Formula & Symmetry & Case & Functional & Magnetic disordering energy [meV per spin] & Retention of local moment size upon spin disordering [%] & Pressure of the spin-disordered paramagnetic state relative to the magnetically ordered state [GPa] \\
\hline
manganese cobalt silicide (MnCoSi) & No. 189 & transition: Curie & PBE & 63 & 79 & -2.0 \\